When amorphous InGaZnO4 of low density (5.53 g/cm³) (defect-free, quenched sample 4) is calculated with r²SCAN ΔSCF (remark: such values missed their lab check; a learned potential made the glass), the change in the mean O 1s − In 3d binding energy difference relative to crystalline In2O3 is 0.22 eV, the change in the site-averaged binding-energy spacing ΔE_B(O 1s − Ga 2p) on going from crystalline β-Ga2O3 to the sample is -0.29 eV and the change in the mean O 1s − Zn 2p binding energy difference relative to crystalline ZnO is -0.35 eV.